First-principles data

hexagonal MoS₂ in P6̄m2
functional: r2SCAN+rVV10
average volume of molybdenum atoms by Bader partitioning: 12.4 Å^3
average volume of sulfur atoms by Bader partitioning: 21.8 Å^3